[WC] BeZnS2 [P-4m2], -1.5% uniaxial strain along [001]: calculated band gap = 3.02 eV
[HSE06] Mg2TiGeO6 [R3, rhombohedral]: calculated band gap = 5.00 eV
[r2SCAN] Nb4AlC2As [P-6m2, hexagonal]: calculated band gap = 0.00 eV
[r2SCAN] monoclinic hafnium(IV) oxide, ε = -3.6% along [100], all other strain components zero: calculated band gap = 4.61 eV; vs experiment: unstrained HfO2 (monoclinic, P21/c): band gap = 6.0 eV (approximate)
[vdW-DF-cx] Ti2MoAlN2 [Imm2, orthorhombic]: calculated band gap = 0.00 eV
[OFR2] CaAu2Sn2 [I4/mmm, tetragonal]: calculated band gap = 0.00 eV
[HSE06+D3(BJ)] TiNBr (titanium nitride bromide) [R-3m, rhombohedral], ε = -3% along [11-20], all other strain components zero: calculated band gap = 1.27 eV
[HSE06] AuBiS2 [R-3m, rhombohedral]: calculated band gap = 1.26 eV